1. O₃ adsorbed on bare C(100)-(2×1), symmetric-dimer reconstruction, not dissociated, surface concentration 0.99E14 cm-2: r²SCAN+rVV10 (remark: a lower magnetic state wasn't used) shortest O_ads–C_surf bond distance 1.40 Å, maximum change in O–O bond length upon adsorption 0.202 Å